[r2SCAN+SOC] Cs2HgBr (Cmcm, orthorhombic), (001) face, 5.2 Å film: E_vac − E_CBM = 1.71 eV
[mTASK] CaAl2Te4 (I422, tetragonal), (100) face, 16.0 Å film: E_vac − E_CBM = 2.80 eV
[rev-vdW-DF2] BiSb3Se4Te2 (Cm), sheet, 2 layers: E_vac − E_CBM = 5.00 eV
[PBEsol] LaSbO4 (C2/c), (001) surface, 10.2 Å film: E_vac − E_CBM = 3.70 eV